Simulation summary

a freestanding (101)-oriented tetragonal HfO2 (P42/nmc) thin film with a thickness of 8 cation layers (indexed with a = 3.6 Å, b = 3.6 Å, c = 5.2 Å, 4 × (O → 2 F) per 45 Å² surface cell on each side) was studied in r2SCAN+rVV10 (remark: not checked against measurements; it may have no barrier to the lower form; only metastable), where its surface stress along the 7.13 Å cell edge (tensile positive) equals -0.23 N/m and its diagonal component of the surface stress tensor perpendicular to the 7.13 Å lattice vector (tension taken as positive) equals -0.88 N/m.